Simulation summary

bare (010) β-Ga<sub>2</sub>O<sub>3</sub>, surface Ga atom (bonded to 3 O, and to Cl of the adsorbate; 0.1 Å below the adsorbate-free surface's top heavy atom; one of 2 alike) beside the adsorbed product of the step HfCl4 → HfCl3* + Cl*, adsorbed at a surface density of 0.73 × 10¹⁴ per cm²; r²SCAN on r²SCAN+rVV10 geometries (remark: the surface is metastable, as it has a lower form; the product may have lower forms); Bader charge of Ga (ground state): 1.82 e; Bader charge of Ga (with the core hole, counting its charge): 2.17 e; range of the initial-state Ga 2p3/2 shifts over the like atoms (highest less lowest): 0.29 eV